We ran hybrid DFT (HSE06) on a neutral missing oxygen atom (VO) (site 2 of 4) in CuLa3O6 (Cmc21) (40-atom cell) and found that its calculated highest occupied to lowest unoccupied eigenvalue gap is 2.025 eV, its net spin magnetic moment per cell is 6 Bohr magnetons and its maximum site-projected spin moment is 0.952 Bohr magnetons.
We ran r²SCAN+D3(BJ) on iodine on the tellurium site (ITe) (next to 2 Bi, 3 In and 1 Sb) in BiIn2SbTe4 (P2/m) (1 in 16) and found that its calculated highest occupied to lowest unoccupied eigenvalue gap is 0.000 eV.
We ran AM05 on a neutral indium self-interstitial (In_i) in InHgTlCl6 (P312) (27-atom cell) and found that its calculated highest occupied to lowest unoccupied eigenvalue gap is 0.097 eV.
When a neutral missing titanium atom (VTi) in CdTiO3 (cadmium titanium oxide) (Pmc21) (40-atom cell) is calculated with DSH, the calculated highest occupied to lowest unoccupied eigenvalue gap is 1.059 eV, the net spin magnetic moment per cell is 4 Bohr magnetons and the maximum site-projected spin moment is 0.853 Bohr magnetons.
We ran optB88-vdW on arsenic on the selenium site (AsSe) (next to 3 Hf) in ZrHf2S4Se2 (P3m1) (1 in 8) and found that its calculated highest occupied to lowest unoccupied eigenvalue gap is 0.000 eV.
When a neutral missing indium atom (VIn) (site 3 of 4) in Al2GaIn4As7 (R3m) (42-atom cell) is calculated with DFT-PBEsol (remark: doubtful: the moment doesn't fit the electron count, so bands are partly filled on this k-mesh), the calculated highest occupied to lowest unoccupied eigenvalue gap is 0.000 eV.
When germanium on the gallium site (GeGa) in Ga3MnBa (P4/mmm) (1 in 18) is calculated with r²SCAN+rVV10, the calculated highest occupied to lowest unoccupied eigenvalue gap is 0.000 eV.
We ran hybrid DFT (HSE06) on lead on the aluminum site (PbAl) (next to 3 C) in Al6C3N2 (R-3m) (1 in 18) and found that its calculated highest occupied to lowest unoccupied eigenvalue gap is 0.000 eV.
When a neutral phosphorus self-interstitial (P_i) in Al3In2P2As3 (C2) (30-atom cell) is calculated with DFT (LDA), the calculated highest occupied to lowest unoccupied eigenvalue gap is 0.000 eV.
When Tl substituting for In (site 1 of 2) in In3GaAl2Sb6 (P2) (1 in 6) is calculated with DFT (LDA), the calculated highest occupied to lowest unoccupied eigenvalue gap is 0.000 eV.
When SbBrCl3 (P1) is calculated with r²SCANh, the calculated highest occupied to lowest unoccupied eigenvalue gap is 2.323 eV.
When neodymium on the lanthanum site (NdLa) in CoLaH6 (R-3m) (1 in 4) is calculated with PBEsol+SOC, the calculated highest occupied to lowest unoccupied eigenvalue gap is 0.000 eV.
We ran rSCAN on bismuth on the selenium site (BiSe) in LaSrAsSe (R3m) (1 in 7) and found that its calculated highest occupied to lowest unoccupied eigenvalue gap is 0.000 eV.
When a neutral missing selenium atom (VSe) (site 4 of 5) in BiSn2SbSe5 (Cm) (36-atom cell) is calculated with optB88-vdW, the calculated highest occupied to lowest unoccupied eigenvalue gap is 0.000 eV.
When magnesium on the lithium site (MgLi) in LiCl2 (P-1) (1 in 8) is calculated with GW (G0W0 from r²SCAN), the calculated highest occupied to lowest unoccupied eigenvalue gap is 3.564 eV.
We ran GW (G0W0 from r²SCAN) on mercury on the thallium site (HgTl) in TlBr (thallium(I) bromide) (P63/mmc) (1 in 18) and found that its calculated highest occupied to lowest unoccupied eigenvalue gap is 1.461 eV.
We ran hybrid DFT (HSE06) on tellurium on the phosphorus site (TeP) (site 4 of 4) in Ga6P4AsSb (P3m1) (1 in 16) and found that its calculated highest occupied to lowest unoccupied eigenvalue gap is 0.000 eV.
We ran hybrid DFT (HSE06) on Ba3SiCl2 (Immm) and found that its calculated highest occupied to lowest unoccupied eigenvalue gap is 0.174 eV.
When N substituting for S in WSSe (P-6m2) (1 in 8) is calculated with r²SCAN+rVV10, the calculated highest occupied to lowest unoccupied eigenvalue gap is 0.000 eV.
When yttrium on the silver site (YAg) in AgAlO2 (silver aluminum oxide) (Pna21) (1 in 8) is calculated with r²SCAN0, the calculated highest occupied to lowest unoccupied eigenvalue gap is 1.933 eV.
When double perovskite InOsCa2O6 is calculated with DFT (LDA) (remark: not the ground state), the calculated highest occupied to lowest unoccupied eigenvalue gap is 0.000 eV.
We ran TM on bismuth on the selenium site (BiSe) (site 4 of 5) in ZnHg3CdSe5 (Imm2) (1 in 15) and found that its calculated highest occupied to lowest unoccupied eigenvalue gap is 0.000 eV.
We ran hybrid DFT (HSE06) on double perovskite RuNiLa2O6 and found that its calculated highest occupied to lowest unoccupied eigenvalue gap is 1.776 eV and its maximum site-projected spin moment is 1.736 Bohr magnetons.
We ran DFT-PBEsol on a neutral Ga interstitial in InGa2PAs2 (P3m1) (36-atom cell) and found that its calculated highest occupied to lowest unoccupied eigenvalue gap is 0.000 eV.
We ran DFT-PBEsol on phosphorus on the oxygen site (PO) (next to 2 Ni) in Ni2Y2O7 (Fd-3m) (1 in 28) (remark: doubtful: the moment doesn't fit the electron count, so bands are partly filled on this k-mesh) and found that its calculated highest occupied to lowest unoccupied eigenvalue gap is 0.000 eV.
When selenium on the tantalum site (SeTa) in M-type gadolinium tantalate (1 in 4) is calculated with DSH, the calculated highest occupied to lowest unoccupied eigenvalue gap is 3.137 eV, the net spin magnetic moment per cell is 29 Bohr magnetons and the maximum site-projected spin moment is 6.990 Bohr magnetons.
We ran hybrid DFT (HSE06) on antimony on the tellurium site (SbTe) in Hg2Cd2Se3Te (R3m) (1 in 4) and found that its calculated highest occupied to lowest unoccupied eigenvalue gap is 0.000 eV.
When lead on the titanium site (PbTi) in D019 trititanium aluminide (5.56% Pb) is calculated with hybrid DFT (HSE06), the calculated highest occupied to lowest unoccupied eigenvalue gap is 0.081 eV.
When GaBP2 (P3m1) is calculated with DFT-PBEsol, the calculated highest occupied to lowest unoccupied eigenvalue gap is 0.023 eV.
We ran hybrid DFT (HSE06) on iron on the copper site (FeCu) in Cu2ZnSiSe4 (copper zinc silicon selenide) (Pmn21) (1 in 8) and found that its calculated highest occupied to lowest unoccupied eigenvalue gap is 0.922 eV, its net spin magnetic moment per cell is 3 Bohr magnetons and its maximum site-projected spin moment is 2.811 Bohr magnetons.
When iron on the gallium site (FeGa) (site 3 of 5) in AlGa5As3Sb3 (Pm) (1 in 10) is calculated with r²SCAN0, the calculated highest occupied to lowest unoccupied eigenvalue gap is 0.000 eV.
When phosphorus on the selenium site (PSe) (site 2 of 2) in Pb8SSe6Te (Cmmm) (1 in 12) is calculated with DFT-PBEsol, the calculated highest occupied to lowest unoccupied eigenvalue gap is 0.000 eV.